Computed values

Task: estimate the ωB97M-V//r²SCAN+rVV10 result for the reaction SiCl2(g) + Cl* → SiCl3* (insertion in a surface bond) at a surface Si atom on Cl-covered Si(001)-2×1, strained by −1.5% in its plane (2.29 nm² cell) (remark: not checked against measurements).
Answer: activation barrier (from the adsorbed state) 0.58 eV, transition-state energy (relative to the separated reactants) 0.26 eV, reverse barrier 1.65 eV and overall barrier (largest rise from any state to a later one) 0.58 eV

Q: What does rev-vdW-DF2//r²SCAN+rVV10 give for the etch step (*O)2(*S)SiF + H2O(g) → (*O)2SiF(OH) + *SH (H2O breaking the Si-S back bond; S in place of one of the site's O neighbours) on OH-terminated SiO<sub>2</sub>(101) (α-cristobalite, single silanols, 4.9 OH nm⁻²) (simulation cell of 1.63 nm²) (remark: r2SCAN+rVV10 missed its lab check on barriers)?
A: The activation barrier (from the adsorbed state) is 1.60 eV, the transition-state energy (relative to the separated reactants) is 1.02 eV and the reverse barrier is 0.58 eV.